Simulation summary

V-Fe-Pt compound V2Fe3Pt3 [Pmmm, no. 47] by r2SCAN -> calculated density 13.01 g/cc, E_compound − E_competing phases 31 meV/atom, cohesive energy E_c 5.47 eV per atom, DOS at E_F 0.52 per eV per atom